Computed values

Formula	Case	Theory	Theoretical E$_g$ [eV]
6H-germanium carbide	initial symmetry P63mc	PBEsol+D3(BJ)	1.99